Computed values

compound & case & method & remark & result \\
\hline
hydroxylated monoclinic ZrO2(-111), with 4.5 bridging OH per nm² & reaction O-Zr(NMe2)3* + O3 → O-Zr(NMe2)2(NMeCH2-OOOH)* (oxidant's insertion; following O-H* + Zr(NMe2)4 → O-Zr(NMe2)3* + HNMe2; the grafted Zr is bonded to two O of the surface), 1.33 nm² cell & ωB97M-V//r2SCAN+rVV10 & not checked against measurements & E(product) − E(separated reactants) -2.47 eV; energy of reaction from isolated reactants to product, at the best site identified -2.85 eV \\
N(CH$_3$)$_2$_ads → CH$_3$NCH$_2$_ads + H_ads on silicon-terminated NiSi$_2$(111) & - & optB88-vdW//rev-vdW-DF2 & not checked against measurements & ΔE of reaction with adsorbates at infinite separation 0.56 eV \\